First-principles data

According to HSE06, SnP₄O₁₂ in #15 has a theoretical least direct gap of 5.06 eV, a theoretical band gap with spin-orbit coupling of 5.00 eV and a theoretical least direct gap with spin-orbit coupling of 5.06 eV.
At the HSE06 level, ordered Ba₀.₅Sr₀.₅Ni₂V₂O₈ in #120 shows a theoretical least direct gap of 4.34 eV.
According to HSE06, TlBS₃ in #9 has a theoretical least direct gap of 3.00 eV, a theoretical band gap with spin-orbit coupling of 2.42 eV and a theoretical least direct gap with spin-orbit coupling of 2.85 eV.
At the HSE06 level, Sr₂CdNpO₆ in #14 shows a theoretical least direct gap of 3.80 eV.